When EuCrGeO$_{5}$ (No. 55) is calculated with r²SCAN+U, the m$_{e}$* along b is 28 m₀.
When RbNa2Sn2Cl7 (Imm2) is calculated with r²SCAN+rVV10, the a-axis electron effective mass is 0.42 m₀, the conduction-band effective mass along c is 0.84 m₀ and the m$_{e}$* along b is 19 m₀.
We ran r²SCAN+rVV10 on Cs$_{2}$Sn$_{3}$Sb$_{2}$S$_{10}$ (No. 14) and found that its m$_{e}$* along b is 0.93 m₀, its effective electron mass at 21° to the a* axis is 1.3 m₀ and its electron effective mass along [10$\bar{1}$] is 2.8 m₀.
When Cs$_{2}$KCmF$_{6}$ (No. 2) is calculated with r2SCAN, the conduction-band effective mass at 4° from [1$\bar{1}$0] is 25 m₀, the conduction-band effective mass at 5° from [110] is 25 m₀ and the effective electron mass at 3° to the ab-plane normal is 28 m₀.
When Ca$_{2}$MgP$_{2}$ (No. 36) is calculated with r2SCAN, the a-axis electron effective mass is 0.19 m₀, the conduction-band effective mass along c is 0.98 m₀ and the m$_{e}$* along b is 1.1 m₀.
When CsKGeTeS$_{2}$ (No. 12) is calculated with r²SCAN+rVV10, the effective electron mass at 18° to the ab-plane normal is 1.0 m₀, the m$_{e}$* along b is 1.1 m₀ and the electron effective mass at 18° from the a axis is 1.6 m₀.
We ran r2SCAN on FrY$_{2}$F$_{7}$ (No. 65) and found that its a-axis electron effective mass is 0.49 m₀, its m$_{e}$* along b is 0.54 m₀ and its conduction-band effective mass along c is 0.55 m₀.
We ran r²SCAN+rVV10 on Cs$_{2}$SiIBr$_{5}$ (No. 107) and found that its ab-plane effective electron mass is 0.48 m₀ and its conduction-band effective mass along c is 0.38 m₀.
We ran r²SCAN+rVV10 on Sr6TeSe3S2 (C2/m) and found that its effective electron mass at 2° to the a* axis is 0.43 m₀ and its electron mass transverse to that direction is 0.38 m₀.
When wurtzite-derived Zn$_{2}$PN$_{3}$ is calculated with r2SCAN, the conduction-band effective mass along c is 0.31 m₀, the m$_{e}$* along b is 0.33 m₀ and the a-axis electron effective mass is 0.37 m₀.
When Fe2RhCl8 (Cm) is calculated with r²SCAN+U+rVV10, the conduction-band effective mass along c is 13 m₀.
When RbOsOCl4 (C2/m) is calculated with r²SCAN+rVV10, the conduction-band effective mass at 4° from [10$\bar{1}$] is 3.9 m₀, the conduction-band effective mass at 23° from [101] is 8.2 m₀ and the m$_{e}$* along b is 28 m₀.